First-principles data

- CaCu5-type LaNi5, 4 GPa: GGA-PBEsol relative change in volume ΔV/V0 -2.412 %
- Ta2CrN3 (#189), 9 GPa: GGA-PBEsol relative change in volume ΔV/V0 -2.619 %
- Ge2As2Te5 (P-3m1), at 0.5 GPa: rev-vdW-DF2 relative change in volume ΔV/V0 -1.134 %
- MgCo6Ge3Si3 (#187), 1.5 GPa: GGA-PBE relative change in volume ΔV/V0 -0.846 %
- LaBiGa2O6 (#123), 2.5 GPa: GGA-PBE relative change in volume ΔV/V0 -1.371 %
- Sr2HfTiO6 (#123), 12 GPa: r²SCAN relative change in volume ΔV/V0 -5.649 %
- SrCdF4 (#166), 4 GPa: GGA-PBEsol relative change in volume ΔV/V0 -3.970 %
- FeB3N4 (#187), 1.5 GPa: PBE+D3(BJ) relative change in volume ΔV/V0 -4.127 %
- Cu3Al3N2F6 (#115), 4 GPa: GGA-PBE relative change in volume ΔV/V0 -3.850 %
- 24R-SiC (R3m), at 8 GPa: GGA-PBE relative change in volume ΔV/V0 -3.451 %
- NbSi4C3Ge2 (#156), 6 GPa: GGA-PBEsol relative change in volume ΔV/V0 -4.033 %
- ReCl6 (#148), 2 GPa: r²SCAN+rVV10 relative change in volume ΔV/V0 -7.471 %
- V6As5P (#189), 3 GPa: GGA-PBEsol relative change in volume ΔV/V0 -1.942 %
- AuSbS2 (#156), 2 GPa: GGA-PBEsol relative change in volume ΔV/V0 -3.634 %
- HfMoN2 (#187), 12 GPa: GGA-PBEsol relative change in volume ΔV/V0 -3.504 %
- Cd2AsCl (#166), 4 GPa: GGA-PBE relative change in volume ΔV/V0 -7.598 %
- hcp Zr, 4 GPa: GGA-PBEsol relative change in volume ΔV/V0 -3.778 %
- SrAgOF (#129), 8 GPa: GGA-PBE relative change in volume ΔV/V0 -8.769 %
- GaAl2B3N6 (P3m1), at 4 GPa: r²SCAN+rVV10 relative change in volume ΔV/V0 -2.247 %
- Sc2TaNbN4 (#156), 7.5 GPa: GGA-PBE relative change in volume ΔV/V0 -2.676 %
- InScAl2N4 (P3m1), at 6 GPa: GGA-PBE relative change in volume ΔV/V0 -3.546 %
- InGa2B3N6 (#156), 3 GPa: GGA-PBE relative change in volume ΔV/V0 -1.442 %
- Co8Ge5Si3 (R3), at 6 GPa: GGA-PBE relative change in volume ΔV/V0 -3.045 %
- CuGaOTe (#156), 1.5 GPa: GGA-PBEsol relative change in volume ΔV/V0 -2.000 %
- ordered In0.25Al0.75N (#156), 10 GPa: GGA-PBEsol relative change in volume ΔV/V0 -4.903 %
- CuPt-ordered Ga0.5Al0.5As, 1.5 GPa: GGA-PBE relative change in volume ΔV/V0 -2.195 %
- VWO5 (#107), 3 GPa: GGA-PBEsol relative change in volume ΔV/V0 -2.129 %
- Sr2PtTeO6 (#87), 6 GPa: GGA-PBE relative change in volume ΔV/V0 -3.834 %
- Zr4AlN3 (#194), 5 GPa: GGA-PBEsol relative change in volume ΔV/V0 -2.441 %
- ZrNb5N6 (#155), 3 GPa: GGA-PBEsol relative change in volume ΔV/V0 -0.898 %
- ordered Sc0.625Al0.375N (#166), 12 GPa: r²SCAN relative change in volume ΔV/V0 -4.619 %
- Ag2Ga (P-62m), at 3 GPa: GGA-PBEsol relative change in volume ΔV/V0 -2.549 %